| crystal | space group | case | method | remark | result | lab value |
|---|---|---|---|---|---|---|
| tetragonal Pd3Co | P4/mmm | at p = 16 GPa | DFT-LDA | - | DOS within ~0.2 eV of EF 0.975 states/eV per atom; mean Fermi speed 3.757 10⁵ m/s; spin polarization near EF -38.56 %; maximum site-projected spin moment 1.909 μ_B | Pd3Co (phase not stated) at ambient pressure: ordered moment = 2 μB (for Co, neutron diffraction) |
| hcp Y | P63/mmc | +1.2% biaxial strain parallel to (0001) | r2SCAN meta-GGA | - | DOS within ~0.2 eV of EF 1.847 states/eV per atom; mean Fermi speed 2.857 10⁵ m/s; strain energy 2.609 meV atom⁻¹; average in-plane stress (tensile positive) 1.114 GPa | - |
| monoclinic PdHfSe4 | P2/m | - | rev-vdW-DF2 | doubtful | DOS within ~0.2 eV of EF 0.216 states/eV per atom | - |
| monoclinic TaLaSr2As4 | C2/m | uniaxial strain ∥ [010]: +1%, transverse dimensions constant | GGA-PBE | - | DOS within ~0.2 eV of EF 0.207 states/eV per atom; strain energy 0.820 meV atom⁻¹; stress along the uniaxial loading direction (positive for tension) 1.038 GPa | - |
| orthorhombic Fe5Ni3 | Cmm2 | at p = 12 GPa | DFT-LDA | - | DOS within ~0.2 eV of EF 0.897 states/eV per atom; spin polarization near EF -9.59 %; maximum site-projected spin moment 2.581 μ_B | - |
| hexagonal ReWS4 | P-6m2 | - | DFT-LDA | - | DOS within ~0.2 eV of EF 0.583 states/eV per atom | - |
| L11 CuPt | R-3m | - | revPBE | - | DOS within ~0.2 eV of EF 0.431 states/eV per atom; mean Fermi speed 7.340 10⁵ m/s | - |
| rhombohedral Nb3Zr2C2N3 | R3m | -2% biaxial strain parallel to (11-20) | GGA-PBEsol | - | DOS within ~0.2 eV of EF 0.330 states/eV per atom; strain energy 17.55 meV atom⁻¹; average in-plane stress (tensile positive) -12.73 GPa | - |
| rhombohedral Ag4AsF | R-3m | - | rSCAN | - | DOS within ~0.2 eV of EF 0.159 states/eV per atom | - |
| tetragonal AlRu2Ta | P4/mmm | +3.6% shear deformation between [100] and [001] | GGA-PBEsol | - | DOS within ~0.2 eV of EF 0.245 states/eV per atom; mean Fermi speed 4.455 10⁵ m/s | - |
| rhombohedral ZrWC2 | R-3m | lattice parameters set to WTiC2 values | DFT-LDA | - | DOS within ~0.2 eV of EF 0.251 states/eV per atom; mean Fermi speed 6.872 10⁵ m/s | - |
| Pb2NbSnO6 | P4/mmm | - | BLYP | - | DOS within ~0.2 eV of EF 0.229 states/eV per atom | - |